DFT results

1. Hf3GeO8 in I-42m: r2SCANh theoretical electronic band gap 6.13 eV
2. barium manganese sulfide (Ba$_2$MnS$_3$) in Pnma, No. 62: DFT-r2SCAN theoretical electronic band gap 2.05 eV
3. BaLa$_3$MgAlO$_8$ in Amm2, No. 38: an optimally tuned hybrid with spin-orbit coupling theoretical electronic band gap 4.58 eV
4. lithium nickel tin oxide (Li$_4$Ni$_3$Sn$_5$O$_{16}$) in P1, No. 1: r2SCAN+U atomic volume 10.9 Å³/atom
5. Ti3Zn2Al2 in Cmmm: DFT-r2SCAN ΔE$_f$ -0.36 eV/atom
6. MgSeO$_3$ (magnesium selenite) in Pnma, No. 62: DFT-r2SCAN density ρ 4.42 g/cm³, formation energy ΔE$_{cp}$ relative to the most competing phases 37 meV per atom, cohesion energy 4.31 eV/atom
7. xifengite (Fe$_5$Si$_3$), (11$\bar{2}$2) facet: DFT-r2SCAN work function Φ 4.61 eV
8. AgNiCo3O8 in R-3m: DFT-HSE06 theoretical electronic band gap 1.59 eV
9. Sr3Zr2O7 in I4/mmm: r2SCAN+rVV10 bulk modulus B$_0$ 144 GPa
10. Ac-Ag-Bi compound AcAgBi$_2$ in P4/nmm, No. 129, (111) facet: r2SCAN+rVV10 E$_{surf}$ 0.83 J/m^2
11. Sr$_2$SnO$_4$ (strontium orthostannate) in P4$_2$/ncm, No. 138, (100) facet: DFT-r2SCAN E$_{surf}$ 1.11 J/m^2
12. TiNb3Al2C2 in P3m1: the RPA on formation and cohesion (on r2SCAN's orbitals) (remark: from hcp Ti) formation energy in the random phase approximation -0.65 eV/atom
13. DyFe₄Al₈ in #139: DFT-r2SCAN atomic volume 14.5 Å³/atom
14. Na2Sn2O3 in I213: r2SCAN+rVV10 shear modulus of elasticity 29 GPa, elastic modulus 69 GPa
15. cobalt gallium germanide (Co$_3$Ga$_3$Ge) in R$\bar{3}$m, No. 166: DFT-r2SCAN bulk modulus B$_0$ 163 GPa
16. lithium lanthanum phosphide (Li$_4$LaP$_2$) in R$\bar{3}$m, No. 166, (10$\bar{1}$1) facet: DFT-r2SCAN E$_{surf}$ 0.72 J/m^2
17. potassium copper chloride (KCu$_2$Cl$_3$) in Immm, No. 71: r2SCAN+rVV10 atomic volume 21.3 Å³/atom
18. chalcopyrite ZnSiSb$_2$(100) slab: r2SCAN+rVV10 E$_{surf}$ 0.76 J/m^2
19. calcium silver sulfide (CaAg$_2$S$_2$) in P$\bar{3}$m1, No. 164: AFQMC on cohesion (against r2SCAN) change in cohesive energy on going from DFT to auxiliary-field QMC -0.08 eV/atom
20. strontium zirconium phosphide (SrZrP$_2$) in R$\bar{3}$m, No. 166: DFT-r2SCAN shear modulus of elasticity 55 GPa, elastic modulus 134 GPa
21. Mg2B2O5 in P21/c: DFT-r2SCAN ΔE$_f$ -2.85 eV/atom
22. Ti$_2$GaC MAX phase: DFT-r2SCAN shear modulus of elasticity 119 GPa, elastic modulus 283 GPa
23. rubidium vanadium oxide (RbV$_4$O$_8$) in C2/m, No. 12: r2SCAN+U highest magnetic moment on any atom 1.40 μB, saturation magnetisation μ_0M_s 0.39 T, energy gain of the FM state over the most stable alternative spin configuration 4 meV per magnetic atom
24. Mn-Co compound Mn$_5$Co$_3$ in Im$\bar{3}$m, No. 229: DFT-r2SCAN shear modulus of elasticity 102 GPa, elastic modulus 249 GPa